First-principles data

According to LAK with a full core hole on r²SCAN geometries, an O atom (neighbours Ga at 1.87 Å (which has 5 O), Ga at 1.89 Å (4 O), Zn at 2.00 Å (4 O), In at 2.24 Å (6 O)) in amorphous InGaZnO4 generated with a cooling rate of 3 K/ps (defect-free, quenched sample 8, 1 eV broadening, energy scale calibrated to ZnO's measured peak) (remark: not checked against measurements; a learned potential made the glass) has a peak cross-section of the O K-edge absorption (1st of 2 peaks) of 1.40 Mb and a peak cross-section of the O K-edge absorption (2nd of 2 peaks) of 0.48 Mb.